First-principles data

## MoReS4 (P-6m2)
PBE+D3(BJ) results
electronic density of states near the Fermi level (within about 0.2 eV): 0.575 states/eV per atom